First-principles data

formula  method  valence offset (film less substrate) [eV]  conduction offset (film less substrate) [eV]
P63/mmc K3P(0001) on Pm-3m BaSnO3(100)  r2SCAN+rVV10 with HSE06 band edges  1.56  -0.151